{"formula": "rhombohedral ordered AlP0.75As0.25", "sg": "R3m", "case": "P-site Ge (Ge_{P}) (site 2 of 3), 1-in-12 replacement", "xc": "LDA", "remark": "doubtful: the moment doesn't fit the electron count, so bands are partly filled on this k-mesh", "total spin moment per cell [Bohr magnetons]": 0.556, "highest spin moment of any atom [Bohr magnetons]": 0.228}
{"formula": "rhombohedral HgCdSTe", "sg": "R3m", "xc": "HSE06", "calculated occupied-unoccupied gap [eV]": 0.177}